Computed values

Within r2SCAN+rVV10 and PBEsol+U, Mg3MnTe4 [P-4m2] is found to have an elastic tensor component C11 of 60.2 GPa, an elastic tensor component C12 of 24.1 GPa, an elastic tensor component C13 of 34.5 GPa, an elastic tensor component C33 of 49.9 GPa, an elastic tensor component C44 of 18.0 GPa and an elastic tensor component C66 of 7.7 GPa.
Within r2SCAN and HSE06, EuMgH4 [Cmc21] is found to have an elastic tensor component C44 of 27.0 GPa, an elastic tensor component C55 of 49.7 GPa and an elastic tensor component C66 of 35.9 GPa.
Within r²SCAN, ZnHg₂S₃ [P3m1] is found to have an elastic tensor component C11 of 87.0 GPa, an elastic tensor component C12 of 46.6 GPa, an elastic tensor component C13 of 47.8 GPa, an elastic tensor component C33 of 114 GPa, an elastic tensor component C44 of 16.2 GPa and an elastic tensor component C14 of -7.5 GPa.
Zn₇P₁₀ [Fdd2] was studied in r²SCAN, where its elastic tensor component C11 equals 146 GPa, its elastic tensor component C12 equals 43.7 GPa, its elastic tensor component C13 equals 60.0 GPa, its elastic tensor component C22 equals 145 GPa, its elastic tensor component C23 equals 47.3 GPa and its elastic tensor component C33 equals 101 GPa.
Within r²SCAN, Zn2VN3 [Cmc21] is found to have an elastic tensor component C44 of 58.9 GPa, an elastic tensor component C55 of 61.3 GPa and an elastic tensor component C66 of 64.5 GPa.
Within r2SCAN+rVV10 and r2SCAN, SnI₂O₆F₂ [P2₁] is found to have an elastic tensor component C11 of 99.9 GPa, an elastic tensor component C12 of 19.5 GPa, an elastic tensor component C13 of 31.1 GPa, an elastic tensor component C22 of 57.4 GPa, an elastic tensor component C23 of 22.8 GPa and an elastic tensor component C33 of 83.8 GPa.
GaPd₂Zr₂Sb [I-42d] was studied in r²SCAN, where its elastic tensor component C11 equals 192 GPa, its elastic tensor component C12 equals 102 GPa, its elastic tensor component C13 equals 100 GPa, its elastic tensor component C33 equals 189 GPa, its elastic tensor component C44 equals 68.5 GPa and its elastic tensor component C66 equals 68.5 GPa.
LiVO2(TeO3) [P212121] was studied in r²SCAN, where its elastic tensor component C11 equals 59.7 GPa, its elastic tensor component C12 equals 15.9 GPa, its elastic tensor component C13 equals 27.6 GPa, its elastic tensor component C22 equals 81.0 GPa, its elastic tensor component C23 equals 27.6 GPa and its elastic tensor component C33 equals 79.7 GPa.